Simulation summary

B3LYP-D4/C-PCM predicts that the second TS in the aqueous In-P bond-breaking reaction between HF and the In(OH)2(H2O)-PH2 cluster model of InP (6 further explicit waters, etchant at 1 mol/L, a path on which the metal first binds the new group; at this point: In-F forms and In-O breaks) has an In–P(leaving group) distance of 2.799 Å, an imaginary-mode frequency νi (magnitude) of 101 cm-1, an In···F distance for the bond being formed of 2.669 Å and a forming bond–leaving group bond angle of 135 degrees. B3LYP-D4/C-PCM gives the first reaction intermediate formed when H2SO4 breaks the In-P bond of In(OH)2(H2O)-PH2 (a model cluster for InP) in water (3 further explicit waters, etchant at 1 mol/L, its parts already together, a path on which the metal first binds the new group; at this point: with the bond whole and no new group other than water on the metal) an In–P(leaving group) distance of 2.661 Å.